Q: What does r2SCAN+rVV10 give for a surface Al atom (bonded to 9 Al, and to Sn of the adsorbate; 0.1 Å above the adsorbate-free surface's top heavy atom) beside intact adsorbed Sn(NMe2)4 on clean (111) surface of aluminum (θ = 0.91 nm⁻²) (remark: partly dissociated, with a bond stretched by over 18%; at best metastable, as a reacted form is lower)?
A: The shortest Al–Al bond length is 2.81 angstrom, the max. Al-Al bond distance is 2.93 angstrom and the distance from surface Al to the bonded Sn atom of the adsorbate is 2.99 angstrom.